Calculated properties

We ran r2SCAN on HSE06 geometries on the complex formed by Ga at the Zr position and N at the O position (Ga_{Zr}–N_{O}) in monoclinic zirconia (charge +3, spin 1/2, on the O site with 3 Zr at a mean 2.09 Å, about C1 symmetry, nucleus: O with 1 Ga at 1.91 Å and 3 Zr at 2.21 to 2.29 Å, 2.72 Å from the atom with the most spin) and found that its nuclear quadrupole coupling constant of ¹⁷O is -2.13 MHz and its local spin population from Voronoi analysis is 0.015 electrons.
We ran DD-PBE0 on HSE06 geometries on the complex formed by Nb at the Hf position and an O vacancy (Nb_{Hf}–V_{O}) in baddeleyite-type hafnium oxide (charge -1, spin 1, on the O site with 4 Hf at a mean 2.20 Å, about C1 symmetry, nucleus: O with 3 Hf at 2.14 to 2.17 Å and 1 Nb at 2.24 Å, 2.24 Å from the atom with the most spin) (remark: the sign means little, as η is near 1) and found that its nuclear quadrupole coupling constant of ¹⁷O is 0.60 MHz.